Computed values

formula & system & method & remark & zero-point-corrected log10 of the reverse reaction rate in s⁻¹ at 125 °C & zero-point-corrected log10 of the reverse reaction rate in s⁻¹ at 400 °C \\
\hline
germanium dangling bond with two Si back-bonds and one Ge back-bond near the SiO$_2$/Si$_{0.25}$Ge$_{0.75}$(001) interface, Si$_{0.25}$Ge$_{0.75}$ relaxed & 0.9 Å into the Si0.25Ge0.75 from interface 1, total charge 0, reaction: Ge• + H2O → Ge-OH + H & r²SCAN+rVV10 + transition-state theory with a kT/h prefactor & one path at one site in one model; the released atom ends up bonded, not free; the products have a lower arrangement; not checked against measurements & 8.1 & 10.3 \\
SiO2 on Si0.5Ge0.5(001) strained to Si & Si dangling bond (backed by two Si and one Ge, a centre of the Pb family) near the interface, 0.9 Å into the Si0.5Ge0.5 from interface 1, total charge 0, reaction: Si-H + H2O → Si-OH + H2 & HSE06 + transition-state theory with a kT/h prefactor & one path at one site in one model; not checked against measurements & -9.9 & -0.4 \\
near-interface As dangling bond in Al$_2$O$_3$/In$_{0.5}$Ga$_{0.5}$As(110) with two As-Ga back bonds and one As-In back bond & 1.0 Å into the In0.5Ga0.5As from interface 1, the upper (110) face of In0.5Ga0.5As against Al2O3, total charge 0, reaction: As• + NH3 → As-NH2 + H & HSE06 + transition-state theory with a kT/h prefactor & one path at one site in one model; the released atom ends up bonded, not free; an end point may not be fully relaxed; more than one step, with one saddle converged; not checked against measurements & 3.5 & 7.5 \\
an O vacancy near the interface of HfO2/SiO2 on Si(110) & 0.4 Å into the amorphous SiO2 from interface 3, the second interface of SiO2 with HfO2, total charge 0, reaction: Si-Si + H2 → Si-H + H-Si & r²SCAN+rVV10 + transition-state theory with a kT/h prefactor & one path at one site in one model; not checked against measurements & -15.5 & -3.7 \\
oxygen vacancy near the Al$_2$SiO$_5$/GaN(0001) interface & 0.8 Å into the amorphous Al2SiO5 from interface 1, the Ga face, (0001), of GaN against Al2SiO5, total charge 0, reaction: the O vacancy + H2 → 2 H on its cations & r²SCAN + transition-state theory with a kT/h prefactor & one path at one site in one model; not checked against measurements & -1.3 & 4.7 \\
C DB with three Si nearest neighbours near the interface of SiO$_2$/4H-SiC, polar faces & 0.8 Å into the 4H-SiC from interface 2, the C face, (000-1), of 4H-SiC against SiO2, total charge +1, reaction: C-H → bare C + H in a nearby bond & r²SCAN + transition-state theory with a kT/h prefactor & one path at one site in one model; the products have a lower arrangement; the same calculation in HSE06 missed its lab check & 7.4 & 9.9 \\
Si dangling bond (three O back bonds) near the SiO$_2$/Si(001) interface (model 2) & 2.6 Å into the amorphous SiO2 from interface 1, total charge 0, reaction: Si• + H2O → Si-OH + H & LC-ωPBE + transition-state theory with a kT/h prefactor & one path at one site in one model; the bonds that change differ from those named; the products have a lower arrangement; not checked against measurements & -3.2 & 3.6 \\
vacant O site near the boundary between non-crystalline HfO$_2$ and non-crystalline SiO$_2$ & 0.6 Å into the amorphous HfO2 from interface 2, total charge +2, reaction: H in the O vacancy + H on a nearby anion → the vacancy + H2 & HSE06 + transition-state theory with a kT/h prefactor & one path at one site in one model; may include a change elsewhere in the stack; the products have a lower arrangement; not checked against measurements & -0.7 & 5.1 \\
a Si dangling bond (backed by two Si and one O) near the interface of Al2O3 on Si(001) & 0.6 Å into the Si from interface 2, the lower (001) face of Si against Al2O3, total charge 0, reaction: Si• + NH3 → Si-NH2 + H & HISS + transition-state theory with a kT/h prefactor & one path at one site in one model; the bonds that change differ from those named; the released atom ends up bonded, not free; not checked against measurements & -0.9 & 5.0 \\
GeO$_2$/Ge(001) interface with a nearby oxygen vacancy & 1.9 Å into the amorphous GeO2 from interface 1, total charge 0, reaction: Ge-Ge + H2O → Ge-OH + H-Ge & RPBE + transition-state theory with a kT/h prefactor & one path at one site in one model; may include a change elsewhere in the stack; the products have a lower arrangement; not checked against measurements & 0.6 & 5.9 \\
germanium dangling bond with two Si back-bonds and one Ge back-bond near the SiO$_2$/Si$_{0.75}$Ge$_{0.25}$(001) interface, Si$_{0.75}$Ge$_{0.25}$ relaxed & 0.9 Å into the Si0.75Ge0.25 from interface 1, total charge 0, reaction: Ge-H → bare Ge + H in a nearby bond & HISS + transition-state theory with a kT/h prefactor & one path at one site in one model; more than one step, with one saddle converged; the products have a lower arrangement; the same calculation in HSE06 missed its lab check & 9.1 & 10.9 \\
threefold As with two Ga and one As neighbour, carrying a dangling bond, near the interface of Al$_2$O$_3$ on As-terminated GaAs(001) & 1.6 Å into the GaAs from interface 2, the lower As-terminated (001) face of GaAs against Al2O3, total charge 0, reaction: As-H + H2O → As-OH + H2 & HSE06 + transition-state theory with a kT/h prefactor & one path at one site in one model; a route with other bond changes is lower; an end point may not be fully relaxed; more than one step, with one saddle converged; a lower spin state wasn't relaxed; not checked against measurements & -13.4 & -2.4 \\